PdGe₂ [Pnnm]; GGA-PBEsol; formation energy -0.29 eV/atom
Ni₂Y₃ [R-3]; r²SCAN; current spin polarisation (positive for majority spin) 0.0 %; ħω_p (minimum over directions) 1.61 eV; ωp (maximum over directions) 1.83 eV; resistivity scaling figure of merit ρ0 × λ 28.5 10⁻¹⁶ Ω m²; ρ × λ (best axis) 25.1 10⁻¹⁶ Ω m²; worst-axis ρλ product 30.6 10⁻¹⁶ Ω m²
Be₄MoC₃ [R-3m]; r²SCAN; formation energy -0.26 eV/atom
Rb2BiS2F [P-3m1]; r2SCAN+rVV10; formation energy -1.59 eV/atom